DFT results

Compound & Space group & System & Functional & Volume per atom [Å³ per atom] \\
\hline
Au2HgGeTe4 & I-42m & -0.5% uniaxial strain along [100] & PET-MAD-S 1.6 (machine-learned potential) & 32 \\